Simulation summary

| crystal | space group | functional | remark | direct absorption onset at α = 1 μm⁻¹ [eV] | theoretical blueshift of the absorption onset from the bandgap [eV] | direct absorption onset at α = 10 μm⁻¹ [eV] | direct absorption coefficient at 589 nm [per μm] | photovoltaic efficiency limit of a 0.5 μm film from direct optical transitions [%] |
|---|---|---|---|---|---|---|---|---|
| N6 Pa2 Rb3 U1 | C2/m, monoclinic | r2SCAN shifted to the HSE06 gap | - | 2.99 | 0.22 | 4.54 | 0.00 | 3.9 |
| Er2 O4 Se1 Si1 | Pbcm, orthorhombic | r2SCAN shifted to the HSE06 gap | 4f levels left out | 3.80 | 0.08 | 3.94 | 0.00 | 0.3 |
| B2 Ni5 O10 Zr1 | Pmc21, orthorhombic | r2SCAN+U shifted to the HSE06 gap | - | 3.64 | 0.68 | 4.17 | 0.00 | 0.7 |
| Ba2 O21 Se2 Ta6 | C2/m, monoclinic | r2SCAN shifted to the HSE06 gap | - | 4.82 | 0.38 | 5.19 | 0.00 | 0.0 |
| Br8 Ce1 Pb2 Rb1 | P2/m, monoclinic | r2SCAN+U shifted to the HSE06 gap | - | 4.85 | 1.00 | 5.65 | 0.00 | 0.0 |
| C14H13NO5 | P-1, triclinic | r2SCAN+rVV10 shifted to the HSE06 gap | - | 3.67 | 0.02 | 3.81 | 0.00 | 0.6 |
| F5 Fe1 Y1 | C2/c, monoclinic | r2SCAN+U shifted to the HSE06 gap | - | 6.15 | 1.79 | 8.52 | 0.00 | 0.0 |
| Br5 Co1 K1 Pb1 | C2/c, monoclinic | r2SCAN+U+rVV10 shifted to the HSE06 gap | - | 3.49 | 0.06 | 4.74 | 0.00 | 1.3 |